DFT (PBEsol) predicts that the point defect Ni_Al in Al₃Nb (niobium trialuminide) in I4/mmm (2b sublattice of Al, Strukturbericht D0_22) (remark: it's magnetic in only some functionals) has an on-site magnetic moment of the Ni point defect, component along the net moment of the supercell of 0.00 Bohr magnetons. RPBE gives the point defect Ni_Rh in Rh (elemental rhodium) in Fm3̄m (remark: it's magnetic in only some functionals) an on-site magnetic moment of the Ni point defect, component along the net moment of the supercell of 0.00 Bohr magnetons.